Calculated properties

hexagonal Mo3TlSe3 [P6_3/m], (0001)-oriented surface, 4.5 Å thin film by GGA-PBEsol → mean distance to the nearest neighbour 2.589 Å, distance between the film's outermost nuclei 2.373 Å, shortest distance between two atoms 2.511 Å
InZnSiN3 [Cc] by GGA-PBE → computed band gap 1.60 eV
alpha′-Ag3In by r²SCAN → density of states within about 0.2 eV of the Fermi level 0.273 states/eV per atom, mean Fermi velocity 13.20 10⁵ m/s
ScTiH4 [R-3m], neutral Ti vacancy, 24-atom cell by DFT-LDA → density of states within about 0.4 eV of the Fermi level 0.268 states/eV per atom
NiSi2 [Fm-3m], Bi substituting for Si, 25% Bi by r²SCAN → density of states within about 0.4 eV of the Fermi level 0.385 states/eV per atom
Sn3GeTe4Se4, sheet by DFT-LDA (remark: doubtful) → work function 5.19 eV
rhombohedral Ga4AlSb5 [R3m], (11-20)-oriented surface, 8.7 Å thin film by GGA-PBEsol → electron affinity 4.04 eV
2H-WS2 [P63/mmc], neutral S-on-W antisite, 24-atom cell by r²SCAN+D3(BJ) → mean outward shift of the defect site's first shell of neighbours 0.022 Å, largest shift of a host atom 0.069 Å
fcc In, zinc at a substitutional site (Zn_In), 1 out of 27 by PET-OMat-S (machine-learned potential) → substitution energy 0.32 eV
A7 P by rev-vdW-DF2 (remark: doubtful: differences from other cells or methods may come from unequal k-meshes, smearings or other settings) → elastic constant C44 89.41 GPa
orthorhombic Cd4Hg4SSeTe6 [Pmm2] by Stillinger-Weber (force field) → bulk modulus 45 GPa
cubic Pb2AlTaO6 [Fm-3m] by MACE-MPA-0 (machine-learned potential) → volume 12.5 Å³/atom